1. amorphous SiO2 with 4.1 OH per nm², B atom (in BCl; bonded to Cl, and to 2 O of the surface) of the adsorbed product of the step O-H* + O-BCl2* → (O)2BCl* + HCl (earlier: BCl3 binds at O-H and loses Cl as HCl), coverage 0.69 per nm²: PBEsol ΔSCF on r²SCAN+rVV10 geometries (remark: not checked against measurements; one small patch, and a learned potential made the glass; the surface is metastable, as it has a lower form; the product may have lower forms) B 1s binding energy shift relative to B bonded to 3 Cl in gas-phase BCl3 -0.91 eV
2. zinc blende boron nitride, native B interstitial, charge -1, atom: B with 1 N at 1.32 Å and 2 B at 1.52 to 1.53 Å, part of the defect: PBEsol ΔSCF on r²SCAN geometries (remark: such values missed their lab check, which had only other elements; less sure, as charge may have moved towards the hole) B 1s binding energy shift with respect to the pristine bulk -5.10 eV